DFT results

| formula | symmetry | case | method | remark | result |
|---|---|---|---|---|---|
| MnZnSe2 | R-3m | - | r²SCAN | not the ground state | electronic DOS in a window of about ±0.2 eV centered on the Fermi energy 0.109 states/eV per atom; near-EF spin polarization 99.94 %; largest local magnetic moment (spin contribution) 4.543 μB |
| Pd3Zn2Al | Cmmm | cell parameters taken from Cu3Zn2Al | LDA | - | electronic DOS in a window of about ±0.2 eV centered on the Fermi energy 0.372 states/eV per atom |